formula; space group; case; method; surface energy γ [J/m²]
(100) SrZn₂P₂ surface; #139; 11.7 Å thick film; SevenNet-0 (machine-learned potential); 0.60